[MACE-MPA-0 (machine-learned potential)] LiSc2TaO6 (space group R3), neutral O vacancy (4-fold site), 70-atom cell, from the pure elements: ΔEf = 4.29 eV
[DFT-PBEsol] Pt5Cu3 (space group R-3m), Pd atom occupying a Pt lattice site (PdPt) (site 2 of 3), with 20% palladium: density of states within about 0.4 eV of the Fermi energy = 0.727 states/eV per atom
[hybrid DFT (HSE06)] Y2CS(11-20) slab (space group P6_3/mmc), film thickness 7.3 Å: computed bandgap = 1.60 eV
[DFT (r2SCAN)] Pt8PdAl2 (space group P-1), neutral missing Pt atom (VPt) (site 4 of 4), vs. pure elements, 33 atoms/cell: ΔEf = 1.30 eV
[DFT (r2SCAN)] K4As3PH4 (space group P1) (remark: doubtful: it includes the strain energy of another functional's geometry): formation energy = -0.37 eV per atom
[hybrid DFT (HSE06)] laurionite-type HPbOI, Sb atom occupying a Pb lattice site (SbPb), with 25% antimony: a = 7.925 angstrom, cell length b = 4.282 angstrom, c lattice constant = 10.63 angstrom, average of the 3 shortest interatomic distances from the doping site = 2.219 angstrom, change in average atomic volume = 0.505 %
[SevenNet-0 (machine-learned potential)] Y2RhZn6(11-20) slab (space group P-3m1), film thickness 8.4 Å: surface formation energy = 1.05 J m-2
[hybrid DFT (HSE06)] SrCuMnSe3(010) slab (space group P2_1/m), film thickness 3.9 Å: ionization energy = 5.23 eV